Task: estimate the r²SCAN+rVV10 result for NaLiCeCl6 [P-31c].
Answer: nearest-neighbour Li–Cl distance 2.56 Å, nearest-neighbour Ce–Cl distance 2.63 Å and nearest-neighbour Na–Cl distance 2.79 Å